Simulation summary

At the PBEsol level, MgHg3S4 [R3m, No. 160] (ε_biax = +2.4% in the (0001) plane) shows a volume of 25.3 Å³/atom.

According to TPSSh, InAl6P7 [R3m, No. 160] has a theoretical smallest direct gap of 2.832 eV.

According to HSE06, CuGa4AlTe8 [P-42m] (+3% uniaxial strain along [001], other dimensions held) has a mean distance to the nearest neighbour of 2.628 Å, a shortest distance from Al to its first shell of neighbours of 2.650 Å and a longest distance from Al to its first shell of neighbours of 2.650 Å.

According to r²SCAN, Au3PO4 [P-43m, No. 215] has a density of 9.682 g/cm³, a mean distance to the nearest neighbour of 1.856 Å, a lattice constant a of 4.900 Å and a mean distance from the Au site to its 4 nearest neighbours of 2.378 Å.

According to PET-OMat-S (machine-learned potential), TaMnIrNi [Pmmm, No. 47] has a volume of 13.8 Å³/atom.

According to MACE-MPA-0 (machine-learned potential), InAl4As4Sb [R3m, No. 160] has a bulk modulus of 64 GPa.

At the rev-vdW-DF2 level, Ta3W2Mo3 [Pmmm, No. 47] (ε_biax = +2% in the (001) plane) shows a theoretical band gap of 0.00 eV.

At the PBEsol level, Fe3PtNi4 [C2/m, No. 12] (ε_biax = -3% in the (010) plane) shows a magnetic moment of 1.38 μB/atom.

According to r2SCAN+D3(BJ), Y3ScBi4O12 [Pm] has an electron effective mass of 0.93 m_e.

At the HSE06 level, Mn5Fe2Pd7 [P4/mmm, No. 123] (remark: not the ground state; doubtful: the cell isn't fully relaxed) shows a volume of 15.3 Å³/atom.

At the r2SCAN+rVV10 level, CrSb2Se6 [R3] shows a magnetic moment of 0.24 μB/atom.

According to evGW0@PBEsol, Cs2Hg2Se3 [C2/m, No. 12] has a theoretical smallest direct gap of 1.141 eV.